First-principles data

Q: What does r2SCAN+rVV10 give for Hf adatom (single atom) on defect-free freestanding graphene (remark: not checked against measurements)?
A: The penetration barrier through the sheet from the landing site is 6.28 eV.

Q: What does HSE06+rVV10 on r2SCAN+rVV10 geometries give for one Hf atom on suspended single-layer 1T-SnS<sub>2</sub> with a closest-spaced pair of V_S, one per face (remark: not checked against measurements; a trap on the path costs more to leave)?
A: The penetration barrier through the sheet from the landing site is 1.98 eV.